DFT results

Li8Mn3Hf4O15 (space group Cm, no. 8)
functional: r2SCAN+U
modulus of elasticity in shear: 42 GPa
E-modulus: 111 GPa

CaAl2P2Te (space group R3m, no. 160)
functional: AFQMC on cohesion (against r2SCAN)
AFQMC correction to the cohesive energy: 0.00 eV/atom